TiSnS4 (space group P3m1), (0001) biaxial strain, ε = -2% / r2SCAN+D3(BJ) (remark: without LO-TO splitting) / maximum zone-center phonon frequency (no LO-TO splitting): 396 cm-1